Computed values

formula	case	method	remark	result
reconstructed bare monoclinic HfO2(001) with O then replaced by 2 F at 2.8 per nm²	recoil ejection of HfF3 from the surface, Hf at z_top − 1.60 Å (z_top = highest atom), HfF3 kicked as one unit along the outward normal with its shared ligands, bonded to the surface via 4 Hf-O and 3 F-Hf, A = 1.06 nm², T = 0 K, 30.52 eV recoil, single trajectory	r²SCAN molecular dynamics	-	potential energy gain after 227.13 fs 20.37 eV; potential energy gain after 260.18 fs 21.74 eV
initially clean buckled-dimer Si(100)-p(2×2) with 10.2 Cl atoms added per nm²	one impact of a neutral 25 eV Kr atom, normal incidence, b = 1.55 Å and 1.81 Å to Cl atoms at 0.7 Å and 1.9 Å below the top respectively, T_s = 0 K, depth counted from the highest atom of the host, positive below	r²SCAN molecular dynamics	one trajectory, not a mean	potential energy gain after 47.2 fs 4.59 eV; potential energy gain after 58.9 fs 6.61 eV; potential energy gain after 126.6 fs 15.10 eV; potential energy gain after 258.6 fs 13.82 eV; potential energy gain after 393.6 fs 11.93 eV; potential energy gain after 516.6 fs 8.61 eV